First-principles data

With DFT-HSE06, we obtain for a (11-20)-oriented surface of BiAlS₂ (space group R-3m) (5.2 Å thick) a computed Eg^dir of 0.146 eV.

Calculations on Bi5AsSb2Se4Te8 (space group Pm) with B1WC yield a computed energy band gap of 0.92 eV.

With r2SCAN+D3(BJ), we obtain for a 2D sheet of YbOBr (space group P4/nmm) (1-layer) (remark: doubtful) a mean nearest-neighbor separation of 2.502 angstrom and a geometric thickness (center to center of the outermost atoms) of 5.629 angstrom.

With MS2, we obtain for a 2D sheet of BiSeBr (space group P6₃mc) (2-layer-thick film) (remark: doubtful) a conduction band minimum below the vacuum level of 5.19 eV.

With PET-OMAD-S+D3(BJ) (machine-learned potential), we obtain for Ga₃Al₅In₄P₆As₆ (space group P1) a vL (polycrystal) of 5.158 km/s, an aggregate shear-wave velocity VS of 2.753 km/s and a Debye temperature (elastic) of 324.3 K.

Calculations on a Sb-for-Ge substitution (SbGe) in CdGePAs (space group C2) (substitution level 1/10) with DFT-HSE06 (remark: doubtful) yield a substitution energy of 1.61 eV.

With DFT-PBEsol, we obtain for a neutral O interstitial defect (Oᵢ) in CrLiCs₂I₆ (space group P-3m1) (periodic cell with 30 atoms) a cell spin magnetic moment of 11 μ_B and a maximum spin magnetic moment on a single atom of 3.077 μ_B.

Calculations on the (10-10) surface of YSeF (space group P63/mmc) (7.0 Å film) with HISS+SOC yield a conduction band minimum below the vacuum level of 3.75 eV.

Calculations on SnIn₂Ag₈ (space group P-1) with DFT-r2SCAN yield a N(E) within ~0.4 eV of EF of 0.267 states/eV per atom.

Calculations on ZnAgAu₂ (space group P4/mmm) with DFT-HSE06 yield a computed energy band gap of 0.00 eV.

With MS2, we obtain for RaI3Br (space group P1) (remark: doubtful: it includes the strain energy of another functional's geometry) a ΔH_mix relative to RaI₄ (P-1) and RaBr₄ (P-1) of -23.81 meV per atom.

With DFT-r2SCAN, we obtain for a (11-20)-oriented surface of Sn₂CdMgK₄ (space group P-6m2) (13.0 Å thick) (remark: doubtful: the gap is so narrow that the bands may be crossed or inverted) a computed Eg^dir of 0.131 eV.